PbTi2HfO6 (space group R32) by DFT (PBE) -> formation energy -2.50 eV/atom
BSb (space group F-43m) by DFT (r2SCAN) -> hole eff. mass (directional harmonic avg.) 0.193 m_e